DFT results

formula & system & theory & remark & result \\
\hline
RhCp(CO)2 adsorbed on Rh(211) precovered with 1.7 (Cp) per nm² & 1.78 nm² cell & rev-vdW-DF2 & this method missed its lab check on clean surfaces; the layer rearranges into a higher form than its reference, and a lower one may exist; an adsorbate's ring lies on the surface, and has nearly left its metal; the search may have missed a lower arrangement of the layer & chemisorption or physisorption energy (negative if bound) -4.17 eV \\
Ir(acac)3 adsorbed on Ir(211) precovered with 5.5 CO per nm² & 1.82 nm² cell, acac: acetylacetonate & r2SCAN+rVV10//rev-vdW-DF2 & the same calculation in rev-vdW-DF2 missed its lab check on clean surfaces & chemisorption or physisorption energy (negative if bound) -2.79 eV; change in adsorption energy relative to the clean surface (positive = weaker binding) 1.20 eV \\
Si2Cl6 adsorbate on the (110) face of fluorinated rutile TiO2, 5.2 terminal F/nm² and 5.2 bridging F/nm² & coverage 0.87 per nm², intact & HSE06-D3//r2SCAN+rVV10 & not checked against measurements; depends on the slab's thickness; the surface is metastable, as it has a lower form; at best metastable, as a reacted form is lower in r2SCAN+rVV10 & E_slab+ads − E_slab − E_ads,free -0.74 eV \\
H2O2 adsorbed on amorphous HfO2 with 6.7 F per nm² & coverage 0.84 per nm², intact & HSE06-D3//r2SCAN+rVV10 & not checked against measurements; one small patch, and a learned potential made the glass; the surface is metastable, as it has a lower form; a bond of the surface opens & E_slab+ads − E_slab − E_ads,free -1.13 eV \\
MoO2Br2* on Si-terminated tetragonal MoSi2(112) with I* preadsorbed at 5.6 nm⁻² & 1.24 nm² cell & optB88-vdW//rev-vdW-DF2 & the same calculation in rev-vdW-DF2 missed its lab check on clean surfaces; the surface itself rearranges; the layer rearranges into a higher form than its reference, and a lower one may exist; the search may have missed a lower arrangement of the layer & chemisorption or physisorption energy (negative if bound) -2.48 eV \\
TiF4 adsorbed on Al-terminated γ-TiAl(110) precovered with 6.6 C2H5 per nm² & 1.37 nm² cell & rev-vdW-DF2 & this method missed its lab check on clean surfaces; the surface itself rearranges; the layer rearranges into a higher form than its reference, and a lower one may exist; may include a further rebuilding of the surface & chemisorption or physisorption energy (negative if bound) -0.12 eV; change in adsorption energy relative to the clean surface (positive = weaker binding) 2.38 eV \\
H2 on N(CH3)2-covered, Al-terminated RuAl(100) (N(CH3)2 coverage 3.7 nm⁻²) & 1.07 nm² cell & r2SCAN+rVV10//rev-vdW-DF2 & the same calculation in rev-vdW-DF2 missed its lab check on clean surfaces; the layer rearranges into a lower form than its reference & chemisorption or physisorption energy (negative if bound) -0.05 eV; change in adsorption energy relative to the clean surface (positive = weaker binding) 0.00 eV \\
AlI3 on CH3CH(CH3)O-covered, Al-terminated Al3Ti(110) (CH3CH(CH3)O coverage 3.6 nm⁻²) & 1.4 nm² cell & r2SCAN+rVV10//rev-vdW-DF2 & the same calculation in rev-vdW-DF2 missed its lab check on clean surfaces; the layer rearranges into a higher form than its reference, and a lower one may exist; an adsorbed state may be short-lived; it may split as it lands & chemisorption or physisorption energy (negative if bound) -1.20 eV; change in adsorption energy relative to the clean surface (positive = weaker binding) 1.27 eV \\